{"compound": "4H-carborundum", "space_group": "P63mc", "system": "Pd-on-C substitution, 4H polytype, C(h) site, q = +2, no phonon-carrier scattering, defect concentration 1×10²⁰ cm⁻³", "method": "HSE06 (partly with r2SCAN force constants) + T-matrix and Boltzmann transport", "remark": "the same calculation in r2SCAN missed its lab check on dopants that give free carriers; from a small supercell, whose images affect the defect strongly", "mean phonon-defect scattering rate τ⁻¹ at 2 THz from the mass perturbation VM alone [ns⁻¹]": 1.0, "mean phonon-defect scattering rate τ⁻¹ at 3 THz from the mass perturbation VM alone [ns⁻¹]": 7.5, "mean phonon-defect scattering rate τ⁻¹ at 4 THz from the mass perturbation VM alone [ns⁻¹]": 47, "mean phonon-defect scattering rate τ⁻¹ at 6 THz from the mass perturbation VM alone [ns⁻¹]": 350, "mean phonon-defect scattering rate τ⁻¹ at 8 THz from the mass perturbation VM alone [ns⁻¹]": 85, "mean phonon-defect scattering rate τ⁻¹ at 12 THz from the mass perturbation VM alone [ns⁻¹]": 73}